Simulation summary

Mg3FeO4 in P-1 by r2SCAN+U → 3d orbital population per Fe atom (occupied states) 6.2, band center ε_3d − E_VBM of occupied Fe states -3.50 eV, 2p orbital population per O atom (occupied states) 5.5, band center ε_2p − E_VBM of occupied O states -4.09 eV
CuZnGe2O6 in C2/c by DFT-r2SCAN → hole effective mass along b 3.0 m_0, effective mass of holes in the a direction 6.0 m_0
RbTlCdBr4 in P21/m by r2SCAN+rVV10 → mean Bader atomic volume of rubidium 29.2 Å^3, mean Bader atomic volume of thallium 32.2 Å^3, mean Bader atomic volume of cadmium 20.1 Å^3, mean Bader atomic volume of bromine 41.0 Å^3
Ti2CrNiIr2Ga2 in P-4m2 by DFT-r2SCAN → Fermi-level density of states g(EF) in the presence of SOC 0.51 per eV per atom